Crystal	Symmetry	System	Method	Remark	Result
sapphire (aluminum(III) oxide)	-	Rh_{Al}, charge -2, spin 1, about C3 symmetry, nucleus: O with 3 Al at 1.76 to 1.88 Å and 1 Rh at 2.13 Å, 2.13 Å from the atom with the most spin, mean of 3 alike	DD-PBE0 on HSE06 geometries	-	isotropic ¹⁷O hyperfine coupling a -23.6 MHz; axial ¹⁷O hyperfine coupling b (A∥ = a + 2b) -4.68 MHz; quadrupole coupling eQVzz/h of ¹⁷O 2.07 MHz; net spin on the atom (in its Voronoi cell) 0.051 electrons
the reaction CH3N(C)CH2C(CH3)O* → CH3N(C)CH2C(CH2)O* + H* on Ni(111)	-	-	r2SCAN+rVV10//rev-vdW-DF2	the same calculation in rev-vdW-DF2 missed its lab check	activation barrier from the adsorbed reactant 0.62 eV
rutile titanium(IV) oxide	P42/mnm	As_{i}	r2SCAN with HSE06 band edges	a lower state may be missing; a further charge may be stable	lowest stable charge 2 e
amorphous In-Zn-O with In:Zn = 2:1	-	O atom (neighbours Zn at 1.98 Å (which has 4 O), In at 2.10 Å (6 O), Zn at 2.11 Å (5 O), In at 2.15 Å (7 O)), no defects, quench #4, broadening = 1 eV, energy calibrated to expt. ZnO peak	LAK with a full core hole on r2SCAN geometries	such values missed their lab check; a learned potential made the glass	onset of the O K-edge absorption (where the cross-section reaches 0.25 Mb) 531.76 eV; centroid of the O K-edge absorption (over 528 to 548 eV) 538.80 eV; peak energy of the O K-edge absorption (1st of 3 peaks) 533.7 eV; peak energy of the O K-edge absorption (2nd of 3 peaks) 537.8 eV; peak energy of the O K-edge absorption (3rd of 3 peaks) 544.0 eV
H interstitial in 3:1:1 (In:Ga:Zn) amorphous In-Ga-Zn oxide	-	simulation cell of 168 atoms, sample ID 8, Fermi level at the conduction band bottom, energies vs. ½H2	DD-PBE0	a learned potential made the glass; not checked against measurements	formation energy at the most stable site (charge -1, counting only the hydride at -1) 0.67 eV
gaseous LaCp2Br	-	name: bromobis(cyclopentadienyl)lanthanum	ωB97M-V//ωB97X-D3(BJ)	-	La 5d share of the extra electron's orbital in the relaxed anion 57 %; La 6s share of the extra electron's orbital in the relaxed anion 24 %; C 2p share of the extra electron's orbital in the relaxed anion 9 %; share of the extra electron's orbital in the relaxed anion that lies outside the free atoms' occupied shells 10 %; root-mean-square radius of the extra electron's orbital in the relaxed anion 2.5 Å
baddeleyite-type hafnium(IV) oxide	-	S_{O}–W_{Hf} center, charge -1, spin 3/2, on the O site with 3 Hf at a mean 2.08 Å, about C1 symmetry, nucleus: Hf with 7 O at 1.99 to 2.28 Å, 3.84 Å from the atom with the most spin	HSE	-	net spin on the atom (in its Voronoi cell) 0.027 electrons; net s spin on the atom (in its PAW sphere) 0.001 electrons; net p spin on the atom (in its PAW sphere) 0.001 electrons; net d spin on the atom (in its PAW sphere) 0.027 electrons
carbon interstitial (C_i) in the vicinity of the SiO2–4H-SiC(1-100) interface	-	1.0 Å deep in a-SiO2 from interface 1, 1 C + 1 O bonded in charge state +2, 1 O bonded in charge state -2	r²SCAN	one site in one model; one charge is only metastable; includes a wider rearrangement of the stack; its rebonding leaves an atom further out short of a bond; the same calculation in HSE06 missed its lab check	transition level above valence band of 4H-SiC (+2/+1) -0.77 eV; transition level above valence band of 4H-SiC (-1/-2) 2.99 eV